{"formula": "bare Mo(110)", "case": "Co atom (in C11H10Co2O5; bonded to 4 C and Co, and to Mo of the surface) of the adsorbed product of the step CCTBA → CO* + C11H10Co2O5* (CCTBA dissociates at its Co-C bond), coverage 0.89 per nm²", "xc": "PBEsol ΔSCF on r²SCAN+rVV10 geometries", "remark": "its lab check passed, but had no case like this; its calibration, in a metal, may not carry over; the product may have lower forms; less sure for a transition metal in a compound", "Co 2p3/2 binding energy (referenced to the Fermi level, calibrated to one measured line) [eV]": 779.29}